Computed values

## β-Si3N4(0001) with 6.0 NH2 and 6.0 NH per nm², reaction N-H* + N-Sn(NMe2)3* → (N)2Sn(NMe2)2* + HNMe2 (later ligand exchange; following N-H* + Sn(NMe2)4 → N-Sn(NMe2)3* + HNMe2; the grafted Sn is bonded to one NH of the surface), 1.50 nm² cell
HSE06-D3(BJ)//r2SCAN+rVV10 with a CCSD(T) cluster correction results
remark: r2SCAN+rVV10 missed its lab check on barriers; may be largely strain
Ea: 1.43 eV
Ea,rev (from adsorbed products): 1.16 eV

## OH-terminated α-cristobalite SiO2(101) with 4.9 OH nm⁻² as single silanols, reaction O-Sc(C5H5)2* + H2O → O-Sc(C5H5)(OH)* + CpH (co-reactant's ligand exchange; following O-H* + ScCp3 → O-Sc(C5H5)2* + CpH; the grafted Sc is bonded to one O and one OH of the surface), 1.63 nm² supercell
RPBE//r2SCAN+rVV10 results
remark: r2SCAN+rVV10 missed its lab check on barriers
Ea (from the adsorbed state): 0.97 eV
transition-state energy relative to the separated reactants: 0.08 eV
Ea,rev (from adsorbed products): 0.44 eV

## Ge(111) surface with each topmost Ge atom bonded to one H atom, etch step (*Ge)SiHCl2 → *GeH + SiCl2(g) (SiCl2 leaving), 1.25 nm² surface cell
RPBE//r2SCAN+rVV10 results
remark: r2SCAN+rVV10 missed its lab check on barriers
reaction barrier: 1.91 eV
overall Ea (max. rise from any state to a later one, incl. desorption): 1.91 eV

## H-covered Si(100)-(2×1) at 1 ML (one H per dimer atom), reaction Si-H* + Fe(iPr-amd)2 → Si-Fe(iPr-amd)* + HiPr-amd (ligand exchange on a hydrogen-ended surface; iPr-amd = N,N'-diisopropylacetamidinato), 1.18 nm² surface cell
RPBE//r2SCAN+rVV10 results
remark: not checked against measurements; crowded by its periodic images
activation barrier from the adsorbed state: 1.68 eV
transition-state energy relative to the separated reactants: 2.77 eV
activation energy of the reverse reaction starting from the adsorbed products: 0.94 eV